Sc2BiTe [#194] by r2SCAN+rVV10 -> volume 26.1 Å³ per atom
CaHfIr [#129] by r²SCAN -> bulk modulus 73 GPa
alpha-zinc metaphosphate, temperature: 300 by Boltzmann equation in the hybrid HSE06 -> mean lattice thermal conductivity at 300 K by the Boltzmann equation in HSE06 3.42 W/(m K), lattice thermal conductivity in its worst direction at 300 K by the Boltzmann equation in HSE06 1.79 W/(m K), ratio of the best direction's lattice thermal conductivity to the worst's at 300 K by the Boltzmann equation in HSE06 3.71, mean width of the phonons, as a share of their frequency, at 300 K by the Boltzmann equation in HSE06 2.69 %, share of the lattice thermal conductivity that is tunnelling between modes at 300 K by the Boltzmann equation in HSE06 11.77 %
α-arsenic(III) telluride, temperature: 600, bands: hse06 by Boltzmann transport at a constant relaxation time (r2SCAN's bands fitted to HSE06's, with spin-orbit coupling) -> Seebeck coefficient without doping at 600 K -195 μV/K
tricalcium divanadate [#12] by r²SCAN -> density 3.46 g/cm³, energy above competing phases 0 meV/atom, cohesive energy 6.02 eV/atom [observed: Ca3V2O8 (II, trigonal, R3c): density = 3.172 g/cm³]
MgZnSi2P4 [#82], carriers: holes, per-atom: 0.1 by GGA-PBEsol -> superconducting temperature with 0.1 holes per atom 10.8 K, superconducting temperature by anisotropic theory with 0.1 holes per atom 12.1 K, electron-phonon coupling λ with 0.1 holes per atom 0.86, logarithmic mean energy of the phonons that couple with 0.1 holes per atom 18.3 meV
Cd5OS4 (120) surface [#82] by r²SCAN -> surface energy 0.50 J/m²
Na2ZnO2 [#14] by AMSET (on r2SCAN's bands) -> mobility of electrons in the photodiode 74.7 cm²/(V s), mobility of holes in the photodiode 2.6 cm²/(V s)